When the gas-phase reaction [AlI3]2 → 2 AlI3 is calculated with r2SCAN-D4//PBE0-D3(BJ), the dissociation enthalpy ΔH at 298 K is 97.4 kJ mol⁻¹.
When an O atom (bonded to 1 Ga and 2 Zn; 2.51 Å from the defect) at an O vacancy (charge +2; the missing O was bonded to 1 In, 1 Ga and 1 Zn; nearest metals Ga at 1.8 Å, Zn at 1.8 Å, In at 2.2 Å, Zn at 2.8 Å and Zn at 3.3 Å) in amorphous InGaZnO4 of low density (5.53 g/cm³) is calculated with LAK on r2SCAN geometries (remark: such values missed their lab check; a learned potential made the glass), the ¹⁷O quadrupolar coupling constant C_Q is 5.13 MHz.
We ran r2SCAN on nitrogen-site oxygen adjacent to silicon-site aluminum in beta-Si₃N₄ (charge 0, on the N site with 3 Si at 1.73 Å, atom: N with 2 Si at 1.69 to 1.70 Å and 1 Al at 1.81 Å, 1.8 Å from the defect) and found that its ground-state Bader charge of N is -2.32 e and its Bader charge difference Δq of N (defective minus pristine crystal) is -0.01 e.
We ran HSE06 on magnesium-site arsenic in MgAl₂O₄ spinel (remark: the host's gap may be too narrow) and found that its transition level (3+/+) above E_v is 2.95 eV, its transition level (3+/+) below E_c is 4.23 eV, its donor level (+/0) above E_v is 4.64 eV, its donor level (+/0) below E_c is 2.55 eV, its acceptor level (0/−) above E_v is 5.58 eV and its acceptor level (0/−) below E_c is 1.60 eV.
We ran r2SCAN-D4//ωB97X-D3(BJ) on the gas-phase dissociative ionization e⁻ + CoH(CO)4 → Co(CO)4⁺ + H + 2 e⁻ (remark: not checked against measurements; the double hybrid and the other functionals disagree; a ground state's spin is unsure) and found that its thermodynamic threshold (T = 0 K) is 10.79 eV.
When C₂H₂/fluorinated m-HfO₂(-111) (18.3 F nm⁻²) (intact molecule, surface coverage 0.76 nm^-2) is calculated with r2SCAN+rVV10 (remark: the surface is metastable, as it has a lower form), the deformation energy of the surface is 0.11 eV, the adsorbate distortion energy is 0.00 eV, the interaction energy between the deformed adsorbate and the deformed surface is -0.50 eV, the ΔE_c,nl on adsorption (nonlocal dispersion term) is -0.19 eV, the ΔE_ZPE on adsorption is 0.04 eV and the top harmonic vibrational wavenumber of the adsorbate is 3474 cm⁻¹.
When BiPh3 adsorbed on hydroxylated α-Al2O3(0001), with 15.3 bridging OH per nm² (coverage 0.73 per nm², intact) is calculated with ωB97M-V//r2SCAN+rVV10 (remark: not checked against measurements), the adsorption energy E_ads (negative = exothermic) is -1.25 eV.
We ran r2SCAN+rVV10//rev-vdW-DF2 on Al(CH₃)Cl₂(a) → AlCl₂(a) + CH₃(a) on the nickel (111) surface (remark: the same calculation in rev-vdW-DF2 missed its lab check; a bond is so stretched that an adsorbate may be little more than its pieces; no saddle, as the path falls straight to the products) and found that its barrier along the proposed path, relative to the adsorbed reactant is 0.23 eV.